{"formula": "zinc-blende CuCl", "sg": "F4̄3m, #216", "expt.": "a = 5.416 Å (sphalerite, 298 K)", "xc": "HSEsol", "lattice constant a [Å]": 5.343}